Simulation summary

formula  symmetry  case  theory  remark  defect–dislocation binding energy at midgap EF, q = 0 at the core and q = +1 in the bulk, positive for attraction [eV]
silicon  Fd-3m  interstitial Fe at the perfect screw dislocation, Burgers vector 1/2⟨110⟩, line along ⟨110⟩, core structure: glide set, reconstructed with a double period, one defect per 15.4 Å of line  dielectric-dependent r2SCAN hybrid on r2SCAN geometries  the same calculation in r2SCAN missed its lab check  0.59